| Formula | Symmetry | Theory | Result | observed |
|---|---|---|---|---|
| rhombohedral GaLaO3 | R-3c, no. 167 | LDA | ρ_calc 7.480 g/cm3; avg. NN distance r_NN 2.042 Å; lattice parameter a 5.477 Å; lattice constant c 13.16 Å; ⟨d_NN⟩ (La site, 6-fold coordination) 2.559 Å | a = 5.579, c = 13.54 Å (high-temperature, LaAlO3 type, high-temperature phase, hexagonal axes); GaLaO3 (perovskite, Pnma): density 7.208 g/cm³ (from unit-cell volume) |
| HgMg2S2Se | P3m1, no. 156 | PBEsol | ρ_calc 4.409 g/cm3; avg. NN distance r_NN 2.497 Å; lattice parameter a 4.120 Å; lattice constant c 10.05 Å; ⟨d_NN⟩ (Mg site, 4-fold coordination) 2.488 Å | - |